First-principles data

We ran optPBE-vdW on Zn5Cd2S4Se3 in R3m, #160 (remark: doubtful: it includes the strain energy of another functional's geometry) and found that its ΔHf is -0.76 eV per atom.
We ran RPA@PBEsol on YMn2GeSi in I4mm (remark: doubtful: it includes the strain energy of another functional's geometry) and found that its ΔHf is -0.60 eV per atom.
When Be2Hg2MgS5 in I-4m2, #119 is calculated with PET-OMat-S (machine-learned potential), the ΔHf is -0.67 eV per atom.
We ran SCAN on Pd4GeSi in P4/mmm, #123 and found that its ΔHf is -0.62 eV per atom.
We ran PET-OMAD-S (machine-learned potential) on Sn2CuLu in P4/nmm, #129 and found that its ΔHf is -0.46 eV per atom.
We ran r2SCAN on CuIrO4 in Cmmm, #65 and found that its ΔHf is -0.74 eV per atom.
When Zn5Hg3S5Se3 in P3m1, #156 is calculated with PBEsol, the ΔHf is -0.50 eV per atom.
We ran PBEsol on Sr2Pd4As3Sb in P-4m2 and found that its ΔHf is -0.78 eV per atom.
We ran SevenNet-l3i5 (machine-learned potential) on Mg3TiZr2 in P4/mmm, #123 (remark: doubtful: it relaxed to a cell whose proportions differ from the given one's by over 8%) and found that its ΔHf is 0.13 eV per atom.
When Pb4SSe3 in P4/mmm, #123 is calculated with PET-OMAD-S (machine-learned potential), the ΔHf is -0.53 eV per atom.
When Hg5Cd3S4Se4 in P3m1, #156 is calculated with PBEsol, the ΔHf is -0.34 eV per atom.
We ran PBEsol on MnFe2PtPd2 in P4mm and found that its ΔHf is -0.09 eV per atom.
When NbW2S5Te in P3m1, #156 is calculated with rVV10, the ΔHf is -0.80 eV per atom.
When CrCu2Ag2Te4 in C2/m, #12 is calculated with PBEsol, the ΔHf is 0.01 eV per atom.
When AlB2-type VB2 in P6/mmm, #191 is calculated with PBEsol, the ΔHf is -0.80 eV per atom. Experimentally, VB2 (P6/mmm) has a formation enthalpy of -48.7 kcal/mol (298 K).
When 3R beta-CuCNS in R3m is calculated with r2SCAN, the ΔHf is 0.08 eV per atom.